Computed values

formula, symmetry, system, method, remark, result
the reaction MoCp(CO)2(NO)(g) + 3/4 chd(g) → Mo(s) + 3/4 C6H6(g) + CpH(g) + 3/2 CO2(g) + 1/2 HCN(g) + 1/4 N2(g), -, "chd: 1,3-cyclohexadiene", ωB97M(2) with measured sublimation enthalpies, the same calculation in ωB97M-V missed its lab check, reaction enthalpy at 298 K -1.62 eV
low-density a-InGaZnO₄ model with ρ = 4.75 g·cm⁻³, -, "In atom (bonded to 6 O; to 4 O without the defect; 2.63 Å from the defect) at interstitial H (charge +1; as a hydroxyl; nearest metals Zn at 2.6 Å, In at 2.6 Å, In at 2.7 Å, Ga at 3.3 Å and Ga at 3.6 Å)", r2SCAN, "not checked against measurements; a learned potential made the glass; includes a lasting rearrangement of the glass; without the cell's charged background, about 0.2 eV higher per unit of positive charge; with the core hole its sign may differ", initial-state In 1s binding-energy shift (relative to its element's mean in the defect-free film) 0.78 eV; initial-state In 1s binding-energy shift (relative to the same atom without the defect) 0.36 eV
aqueous cleavage of the Ge-Si bond of Ge(OSiH3)2(SiH3)-SiH3 (a cluster model of SiGe under its native oxide) by F⁻, -, "3 further explicit waters, etchant at 1 mol/L, associative path", B3LYP-D4/C-PCM, "this method missed its lab check; B3LYP-D4 and ωB97M-V disagree, so the saddle may be misplaced; ωB97M-V's barriers for Ge and SiGe are far above those from measured etch rates", Gibbs energy rise at 25 °C (between the two points that set ωB97M-V's barrier) 164.3 kJ/mol
ordered Hf₀.₅Zr₀.₅O₂, "Pc, no. 7", "vacancy–F defect pair (V_{O}–F_{O}), polar orthorhombic phase, Hf and Zr in alternate (001) planes, charge 0, spin 1/2, on the O site with 2 Hf and 1 Zr at a mean 2.11 Å and the O site with 2 Hf and 2 Zr at a mean 2.19 Å, about C1 symmetry, nucleus: Zr with 6 O at 2.07 to 2.25 Å, with the most spin", HSE06, "hardly checked against measurements for such a metal; the orbital term is left out, and may be large; the isotropic part lacks core polarization", axial ⁹¹Zr hyperfine coupling b (A∥ = a + 2b) -9.18 MHz
bixbyite In₂O₃, "Ia3̄, no. 206", "Cu at the In position (Cu_{In}), charge -1, spin 1/2, on the In site with 6 O at a mean 2.19 Å, about C2 symmetry, nucleus: O with 1 Cu at 1.99 Å and 3 In at 2.18 to 2.21 Å, 1.99 Å from the atom with the most spin, mean of 2 alike", DD-PBE0 on HSE06 geometries, -, isotropic ¹⁷O hyperfine coupling a -44.8 MHz; axial ¹⁷O hyperfine coupling b (A∥ = a + 2b) -12.1 MHz; quadrupole coupling eQVzz/h of ¹⁷O 1.72 MHz; net spin on the atom (in its Voronoi cell) 0.068 electrons
gaseous IrF3(OH), -, name: trifluoro(hydroxo)iridium, CCSD(T)//ωB97X-D3(BJ), not checked against measurements; a ground state's spin is unsure, adiabatic ionization energy 11.20 eV
"MeNH2 adsorbed on Ru(0001), with a quarter layer of O in hcp hollows (2×2)", -, "coverage 0.99 per nm², intact", RPBE, not checked against measurements, adsorption energy (negative if bound) -0.84 eV
amorphous HfO₂ film surface with an areal OH density of 6.7/nm², -, "reaction O-H* + RuCp2 → O-Ru(C5H5)* + CpH (RuCp2 = bis(cyclopentadienyl)ruthenium), 1.19 nm² cell, gas at 10 Pa", transition-state theory on HSE06-D3(BJ)//r2SCAN+rVV10, not checked against measurements; one patch of a glass that a learned potential made, Arrhenius activation energy of desorption of the gaseous product (250 °C) 1.00 eV; log10 of the rate constant of desorption of the gaseous product in s⁻¹ (250 °C) 8.4